Simulation summary

Formula	System	Theory	Remark	Size of the quadrupole coupling C_Q of ¹⁷O (mean over 34 sites) [MHz]	Size of the quadrupole coupling C_Q of ¹⁷O (lowest of 34 sites) [MHz]	Size of the quadrupole coupling C_Q of ¹⁷O (highest of 34 sites) [MHz]	Scatter (1σ) of the size of the quadrupole coupling C_Q of ¹⁷O (over 34 sites) [MHz]
a-InGaZnO4 (cooling rate 270 K/ps)	hydroxyl's O at interstitial H (charge -1; with two electrons trapped on metals)	LAK on r2SCAN geometries	such values missed their lab check; a learned potential made the glass; some sites may ionize in a larger cell; some sites aren't minima in HSE06; most sites include a lasting rearrangement of the glass; most sites are probably less stable than at charge +1	5.74	3.51	7.45	1.11